Calculated properties

Sc2ZrPt [Cmcm] was studied in r2SCAN meta-GGA, where its closest Sc–Pt contact distance equals 2.72 Å and its closest Zr–Pt contact distance equals 2.79 Å.
Within r2SCAN+U, FeAg$_2$RbF$_8$ [P-1, No. 2] is found to have a maximum spin moment within an atomic sphere of 4.03 μ_B.
Within r2SCAN+U, Pu$_2$TlO$_6$ [P312, No. 149] is found to have a closest Pu–O contact distance of 2.15 Å and a closest Tl–O contact distance of 2.34 Å.
Within r2SCAN meta-GGA, Al$_4$Ga$_7$Zn [P-1, No. 2] is found to have an average Bader charge of Zn of -0.05 e, an average Bader charge of Ga of -0.33 e and an average Bader charge of Al of 0.60 e.
Rh$_2$MgSb [P4/mmm, No. 123] was studied in r2SCAN meta-GGA, where its plasma frequency equals 5.92 eV, its rms band velocity at the Fermi level equals 8.58 ×10⁵ m/s, its ρλ equals 12.8 ×10⁻¹⁶ Ω m², its lowest Drude plasma frequency equals 4.78 eV, its largest principal plasma frequency equals 7.71 eV and its electrical resistivity times electron mean free path (ρ·λ) for transport along the best axis equals 7.57 ×10⁻¹⁶ Ω m².
Within r2SCAN+rVV10, NpIn$_2$Cl$_8$ [C2/m, No. 12] is found to have an E$_f$ of -1.7 eV atom⁻¹.
Within r2SCAN meta-GGA, Ga$_3$Nb$_{12}$Ge [Pmmm, No. 47] is found to have a plasma frequency of 3.61 eV, an rms band velocity at the Fermi level of 2.31 ×10⁵ m/s, a ρλ of 9.55 ×10⁻¹⁶ Ω m², a lowest Drude plasma frequency of 3.51 eV, a largest principal plasma frequency of 3.67 eV and an electrical resistivity times electron mean free path (ρ·λ) for transport along the best axis of 9.24 ×10⁻¹⁶ Ω m².
Ga$_3$Rh$_2$Y [P6/mmm, No. 191] was studied in r2SCAN meta-GGA, where its maximum ρλ over the transport axes equals 18.8 ×10⁻¹⁶ Ω m².
Tl2BiU3O12 [R-3m] was studied in r2SCAN shifted to the HSE06 gap, where its real part of the refractive index at 589 nm with the electric field perpendicular to c equals 2.44 and its refractive index at 589 nm for light polarized along c equals 4.00.
CrNi$_2$Se$_4$ [Imma, No. 74] was studied in r2SCAN meta-GGA, where its average Bader charge of Ni equals 0.53 e, its average Bader charge of Cr equals 1.22 e and its average Bader charge of Se equals -0.57 e.
SnFeZnLaO$_6$ [Pc, No. 7] was studied in r2SCAN+U, where its average Bader charge of La equals 2.16 e, its average Bader charge of Zn equals 1.31 e, its average Bader charge of Fe equals 1.93 e, its average Bader charge of Sn equals 2.53 e and its average Bader charge of O equals -1.32 e.
Within r2SCAN shifted to the HSE06 gap, Al$_3$Sc$_3$C$_2$O$_5$ [P6$_3$/mmc, No. 194] is found to have a calculated E$_{onset}$ − E$_g$ of 1.64 eV, an E$_{onset}$ (direct absorption, α = 10/μm) of 2.89 eV, a direct optical absorption coefficient α at λ = 589 nm of 0.00 per μm and a theoretical maximum power conversion efficiency of a 0.5 μm thick solar cell from direct absorption of 3.5 %.
RhCuO$_2$ [P6$_3$/mmc, No. 194] was studied in r2SCAN meta-GGA, where its principal component of the electric field gradient at the oxygen site equals 0.143 ×10²¹ V/m², its asymmetry parameter η of the O EFG tensor equals 0.00, its modulus of the oxygen nuclear quadrupole coupling e²Qq/h equals 0.088 MHz and its position of the highest-frequency peak in the oxygen NQR spectrum equals 0.027 MHz.
Within r2SCAN meta-GGA, NbRhBaO$_6$ [C2, No. 5] (remark: Some of its fitted couplings may be false, so none of these values can be relied on) is found to have a θ$_{CW}$ of -12 K.
Within r2SCAN+rVV10, ZnBa$_2$SbN [P2$_1$/m, No. 11] is found to have a closest Zn–N contact distance of 1.90 Å, a closest Ba–N contact distance of 2.62 Å and a closest Zn–Sb contact distance of 2.65 Å.
Within r2SCAN meta-GGA, TcMg$_2$NaN$_4$ [Pmn2$_1$, No. 31] is found to have an E$_f$ of -0.6 eV atom⁻¹.
YNi5Zn7 [Imm2] was studied in r2SCAN meta-GGA, where its principal component of the electric field gradient at the yttrium site equals 3.54 ×10²¹ V/m² and its asymmetry parameter η of the Y EFG tensor equals 0.10.
Mo$_2$O$_{13}$P$_3$ [Cc, No. 9] was studied in r2SCAN+U, where its effective mass m$_n$* for electrons 7° away from the c axis equals 50 m₀.
Within r2SCAN+U shifted to the HSE06 gap, PaCr$_2$BaO$_8$ [P-1, No. 2] is found to have a 589 nm refractive index along an indicatrix axis inclined at 46° to a of 2.12, a refractive index n for 589 nm light polarised at 39° to the c axis of 2.14 and a refractive index at 589 nm in a direction 55° from the b axis of 2.39.
Ti2BN [Cmcm] was studied in r2SCAN meta-GGA (remark: metallic, and in good metals electrons carry most of the heat), where its κ$_{el}$ at room temperature from the Wiedemann–Franz relation equals 26 W/m·K, its B/G equals 1.47, its compressional wave velocity equals 9.62 km/s, its transverse sound velocity equals 5.75 km/s, its average sound velocity equals 6.36 km/s, its θ$_D$ equals 876 K and its minimal lattice thermal conductivity (k$_{min}$) equals 2.5 W/m·K.
Within r2SCAN meta-GGA, Ga$_3$Ir$_4$TiLa$_2$ [P-4m2, No. 115] is found to have an incompressibility of 141 GPa.
Sr6AgAl [I4/mmm] was studied in r2SCAN meta-GGA, where its average Bader volume of Sr equals 39.8 Å3, its average Bader volume of Ag equals 47.8 Å3 and its average Bader volume of Al equals 56.1 Å3.
LaSeO$_4$F [C2/m, No. 12] was studied in r2SCAN meta-GGA, where its 2p-projected electron count per O site in the occupied bands equals 4.8, its normalized first moment of the occupied O 2p projected density of states about the VBM equals -1.89 eV, its 2p-projected electron count per F site in the occupied bands equals 5.5 and its normalized first moment of the occupied F 2p projected density of states about the VBM equals -1.79 eV.
Within r2SCAN meta-GGA, In$_4$Rh$_4$Ba$_3$ [I-43m, No. 217] is found to have a closest Rh–In contact distance of 2.66 Å and a closest Ba–In contact distance of 3.41 Å.
Ir$_3$Ni$_2$Co [C2/m, No. 12] was studied in r2SCAN meta-GGA, where its Co 3d partial density of states at the Fermi level per eV per Co atom equals 1.01, its Ni 3d partial density of states at the Fermi level per eV per Ni atom equals 0.91 and its Ir 5d partial density of states at the Fermi level per eV per Ir atom equals 0.96.
lanthanum(III) telluride [Pnma, No. 62] was studied in r2SCAN+rVV10 shifted to the HSE06 gap, where its refractive index along the a axis at 589 nm equals 3.39, its refractive index n$_b$ at 589 nm equals 3.41 and its refractive index at 589 nm for light polarized along c equals 3.50.
Mg2TiFeRh4 [P4/mmm] was studied in r2SCAN meta-GGA, where its Ti 3d partial density of states at the Fermi level per eV per Ti atom equals 0.33, its Fe 3d partial density of states at the Fermi level per eV per Fe atom equals 0.18 and its Rh 4d partial density of states at the Fermi level per eV per Rh atom equals 0.12.
CoOs(NH$_3$)$_6$(SCN)$_6$ [P-1, No. 2] was studied in r2SCAN+rVV10, where its 2p-projected electron count per N site in the occupied bands equals 3.9, its normalized first moment of the occupied N 2p projected density of states about the VBM equals -5.64 eV, its 1s-projected electron count per H site in the occupied bands equals 0.4, its normalized first moment of the occupied H 1s projected density of states about the VBM equals -8.07 eV, its 3p-projected electron count per S site in the occupied bands equals 4.2 and its normalized first moment of the occupied S 3p projected density of states about the VBM equals -3.72 eV.
Within r2SCAN+U, NiPbSr$_2$O$_5$ [Cmc2$_1$, No. 36] is found to have an electron band mass of 0.42 m₀.
Within r2SCAN meta-GGA, Ag$_3$Pd$_4$Mg$_2$ [C2/m, No. 12] is found to have an interband ε$_2$ at 3 eV of 8.5 and an interband ε$_2$ at 5 eV of 4.2.
AuAs$_2$F$_{12}$ [P-1, No. 2] was studied in r2SCAN+rVV10 shifted to the HSE06 gap, where its refractive index n for 589 nm light polarised at 38° to the c axis equals 1.50, its refractive index at 589 nm in a direction 30° from the b axis equals 1.57 and its refractive index n for 589 nm light polarised at 53° to the c axis equals 1.58.
Within r2SCAN meta-GGA, U$_2$SbN$_2$ [I4/mmm, No. 139] is found to have a principal component of the electric field gradient at the antimony site of -2.34 ×10²¹ V/m², an asymmetry parameter η of the Sb EFG tensor of 0.89, a modulus of the antimony nuclear quadrupole coupling e²Qq/h of 30.7 MHz, a position of the highest-frequency peak in the antimony NQR spectrum of 8.27 MHz, a principal component of the electric field gradient at the nitrogen site of -0.32 ×10²¹ V/m² and an asymmetry parameter η of the N EFG tensor of 0.98.